Simulation summary

Crystal; Case; Functional; Remark; Result
polar orthorhombic (Pca21) ZrO2 with La on 6.25% of the cation sites and compensating vacancies on 1.56% of the O sites; (111) film with ε_xx = ε_yy = -3% in the film plane, one Zr30La2O63 SQS supercell, homogeneous reversal, former spacer layers carrying the polarization afterwards and former polar layers acting as spacers; HSE06 on r2SCAN+rVV10 geometries; not checked against measurements; switching barrier 38.7 meV per formula unit
polar orthorhombic (Pca21) HfO2 with Nd on 6.25% of the cation sites and compensating vacancies on 1.56% of the O sites; (111) film, +2% biaxial strain, Hf30Nd2O63 SQS cell, homogeneous polarization switching via the tetragonal phase; PBEsol; "not checked against measurements; the tetragonal structure is no minimum here, so the path may pass by others"; "switching barrier 54.2 meV per formula unit; energy of the reversed state relative to the start, with the dopants left in place 24.6 meV per formula unit; spontaneous polarization (half the charge switched along c) 43.6 μC/cm²"
Y,V-codoped polar orthorhombic HfO2 (Pca2₁) with 6.25% Y and 6.25% V on the cation sites; σ = 0, one Hf28Y2V2O64 SQS supercell, coherent polarization reversal with polar/spacer layer exchange; r²SCAN; "not checked against measurements; another path to the same state is lower"; switching barrier 28.5 meV per formula unit
wurtzite AlN with zirconium substituted on 6.25% of cation sites and a compensating cation-vacancy concentration of 2.08% of cation sites; (0001) thin film, -3% epitaxial strain, one Al44Zr3N48 SQS supercell, lowest unconstrained path found for ferroelectric switching of 48 f.u.; r2SCAN+rVV10; not checked against measurements; switching barrier 71.6 meV per formula unit
wurtzite GaN with Gd on 33.3% of the cation sites; (0001) film at -3% biaxial strain, one quasi-random Ga32Gd16N48 cell, lowest unconstrained path found for polarization reversal in 48 formula units; r2SCAN+rVV10; not checked against measurements; switching barrier 49.6 meV per formula unit
polar orthorhombic (Pca21) HfO2 with Se on 1.56% of the anion sites; stress-free, Hf32O63Se cell, uniform polarization reversal through the tetragonal structure; LDA; "not checked against measurements; the tetragonal structure is no minimum here, so the path may pass by others"; "switching barrier 99.7 meV per formula unit; energy of the reversed state relative to the start, with the dopants left in place 0.0 meV per formula unit; spontaneous polarization (half the charge switched along c) 58.8 μC/cm²"
polar orthorhombic (Pca21) ZrO2 with Lu on 6.25% of the cation sites and compensating vacancies on 1.56% of the O sites; (111) film at +2% biaxial strain, one quasi-random Zr30Lu2O63 cell, uniform polarization reversal with the polar and spacer layers swapping roles; r²SCAN; not checked against measurements; "switching barrier 15.5 meV per formula unit; energy of the reversed state relative to the start, with the dopants left in place 5.8 meV per formula unit; spontaneous polarization (half the charge switched along c) 39.2 μC/cm²"
polar orthorhombic (Pca21) ZrO2 with Be on 3.12% of the cation sites and compensating vacancies on 1.56% of the O sites; (001) film, -2% biaxial strain, Zr31BeO63 SQS cell, homogeneous polarization switching via the tetragonal phase; HSE06 on r2SCAN+rVV10 geometries; "not checked against measurements; the path passes a structure below both polar states"; switching barrier 18.6 meV per formula unit
polar orthorhombic (Pca21) Hf0.5Zr0.5O2 with Sr on 3.12% of the cation sites and compensating vacancies on 1.56% of the O sites; (001) film, +3% biaxial strain, Zr16Hf15SrO63 SQS cell, homogeneous polarization switching via Pbcm with O crossing the cation planes; LDA; not checked against measurements; "switching barrier 139.2 meV per formula unit; energy of the reversed state relative to the start, with the dopants left in place 0.6 meV per formula unit; spontaneous polarization (half the charge switched along c) 68.0 μC/cm²"
polar orthorhombic (Pca21) Hf0.5Zr0.5O2; (101) film at +3% biaxial strain, one quasi-random Hf16Zr16O64 cell, uniform polarization reversal with the polar and spacer layers swapping roles; r²SCAN; "not checked against measurements; probably an upper bound; another path to the same state is lower"; switching barrier 1.7 meV per formula unit
polar orthorhombic (Pca21) Hf0.75Zr0.25O2 with Sc on 6.25% of the cation sites and compensating vacancies on 1.56% of the O sites; fully relaxed, one Hf23Zr7Sc2O63 SQS, uniform shift-across (SA) switching path through Pbcm, O passing through the cation planes; LDA; not checked against measurements; "switching barrier 156.2 meV per formula unit; energy of the reversed state relative to the start, with the dopants left in place 0.9 meV per formula unit; spontaneous polarization (half the charge switched along c) 66.8 μC/cm²"
vacancy-compensated, anion-doped Pca2₁ Hf0.5Zr0.5O2 with C on 3.12% of anion sites and 3.12% of O sites empty; zero stress, single Hf16Zr16C2O60 SQS, lowest-energy unconstrained switching path found, 32 f.u. reversed; HSE06 on r2SCAN+rVV10 geometries; not checked against measurements; switching barrier 42.9 meV per formula unit
lanthanum- and yttrium-doped Pca2_1 HfO2 with the two dopants on 3.12% and 3.12% of the cation sites respectively and 1.56% of the O sites vacant for charge compensation; zero stress, single Hf30LaYO63 SQS, lowest-energy unconstrained switching path found, 32 f.u. reversed; r²SCAN; not checked against measurements; switching barrier 52.7 meV per formula unit
polar orthorhombic (Pca21) Hf0.5Zr0.5O2 with Y on 9.38% of the cation sites and V on 9.38% of the cation sites; stress-free, one quasi-random Hf13Zr13Y3V3O64 cell, lowest unconstrained path found for polarization reversal in 32 formula units; r²SCAN; "not checked against measurements; the polar phase is strongly distorted; the path passes a structure below both polar states"; switching barrier 15.3 meV per formula unit
polar orthorhombic Hf0.25Zr0.75O2 with Ge substituting for 3.12% of the cations; fully relaxed, one Zr24Hf7GeO64 SQS, uniform switching through the tetragonal P4_2/nmc structure; r²SCAN; not checked against measurements; "switching barrier 27.6 meV per formula unit; energy of the reversed state relative to the start, with the dopants left in place 0.1 meV per formula unit; spontaneous polarization (half the charge switched along c) 46.9 μC/cm²"
wurtzite GaN with Ca on 16.7% of the cation sites and Ti on 16.7% of the cation sites; (0001) film at 0% biaxial strain, one quasi-random Ga32Ca8Ti8N48 cell, lowest unconstrained path found for polarization reversal in 48 formula units; HSE06 on r2SCAN+rVV10 geometries; not checked against measurements; switching barrier 68.9 meV per formula unit
wurtzite-type Al0.67Sc0.33N doped with titanium on 8.33% of the cation sites and carbon on 8.33% of the anion sites; zero stress, single Al28Sc16Ti4C4N44 SQS, homogeneous polarization switching via the nonpolar h-BN-like phase; LDA; not checked against measurements; "switching barrier 27.0 meV per formula unit; energy of the reversed state relative to the start, with the dopants left in place 21.2 meV per formula unit; spontaneous polarization (half the charge switched along c) 90.0 μC/cm²"
polar orthorhombic (Pca21) ZrO2 with Eu on 6.25% of the cation sites and compensating vacancies on 1.56% of the O sites; stress-free, one quasi-random Zr30Eu2O63 cell, uniform polarization reversal through the tetragonal structure; r²SCAN; not checked against measurements; "switching barrier 27.6 meV per formula unit; energy of the reversed state relative to the start, with the dopants left in place 16.6 meV per formula unit; spontaneous polarization (half the charge switched along c) 45.7 μC/cm²"
polar orthorhombic (Pca21) Hf0.5Zr0.5O2 with Al on 6.25% of the cation sites and H on 3.12% of the anion sites; stress-free, one quasi-random Hf15Zr15Al2O62H2 cell, uniform polarization reversal through the tetragonal structure; HSE06 on r2SCAN+rVV10 geometries; not checked against measurements; switching barrier 47.5 meV per formula unit
Al,P-codoped polar orthorhombic HfO2 (Pca2₁) with 3.12% Al and 3.12% P on the cation sites; fully relaxed, one Hf30AlPO64 SQS, uniform shift-across (SA) switching path through Pbcm, O passing through the cation planes; PBEsol; "not checked against measurements; a more distorted form of the stress-free polar phase is lower"; "switching barrier 162.6 meV per formula unit; energy of the reversed state relative to the start, with the dopants left in place -2.1 meV per formula unit; spontaneous polarization (half the charge switched along c) 76.8 μC/cm²"
hexagonal wurtzite AlN with 8.33% anion-site As doping; lowest unconstrained ferroelectric switching pathway identified for 48 f.u., Al48N44As4 supercell, zero external stress; LDA; not checked against measurements; switching barrier 85.4 meV per formula unit
polar orthorhombic (Pca21) Hf0.5Zr0.5O2 with Mg on 6.25% of the cation sites and compensating vacancies on 3.12% of the O sites; (111) film at -2% biaxial strain, one quasi-random Hf15Zr15Mg2O62 cell, uniform polarization reversal through the tetragonal structure; PBEsol; "not checked against measurements; the tetragonal structure is distorted"; "switching barrier 22.1 meV per formula unit; energy of the reversed state relative to the start, with the dopants left in place 13.7 meV per formula unit; spontaneous polarization (half the charge switched along c) 44.9 μC/cm²"
wurtzite AlN co-doped with Ca (16.7% of cation sites) and Zr (16.7% of cation sites); (0001) thin film, +2% epitaxial strain, one Al32Ca8Zr8N48 SQS supercell, lowest unconstrained path found for ferroelectric switching of 48 f.u.; HSE06 on r2SCAN+rVV10 geometries; not checked against measurements; switching barrier 37.3 meV per formula unit
wurtzite AlN with Zn on 8.33% of the cation sites and Ti on 8.33% of the cation sites; (0001) film at -3% biaxial strain, one quasi-random Al40Zn4Ti4N48 cell, uniform polarization reversal through the layered hexagonal structure; LDA; not checked against measurements; "switching barrier 574.0 meV per formula unit; energy of the reversed state relative to the start, with the dopants left in place 4.1 meV per formula unit; spontaneous polarization (half the charge switched along c) 148.0 μC/cm²"